| Crystal | Theory | Remark | Result |
|---|---|---|---|
| gas-phase dissociative electron attachment e⁻ + TaEtCl2 → TaCl2⁻ + C2H5 | CCSD(T)//ωB97X-D3(BJ) | not checked against measurements; a ground state's spin is unsure | 0 K thermochemical threshold energy 1.20 eV |
| F⁻ binding to [FeF(H2O)5]⁺ in water (giving [FeF2(H2O)4] + H2O) | ωB97M-V/SMD//B3LYP-D4 with 12 explicit outer waters | this method missed its lab check; the method's mean absolute error on like measurements is 1.8 log units | common logarithm of the equilibrium binding constant at 25 °C 0.4; standard reaction Gibbs energy at 25 °C -2.3 kJ mol⁻¹ |